Simulation summary

formula; space group; system; method; result
Nb2WMo2; C2/m; (100) surface, 19.5 Å film; revPBE; work function φ 3.05 eV
rhombohedral FePTe3; R-3, #148; 2D sheet, number of layers: 1; rev-vdW-DF2; cleavage energy 0.47 J/m2
In2Te5; I4/m; -; PBEsol; calculated minimum direct energy gap 0.835 eV
trigonal WMoS2Se2; P3m1, #156; -; r2SCAN+D3(BJ); "lattice parameter along the a axis 3.232 Å; c-axis length 25.44 Å"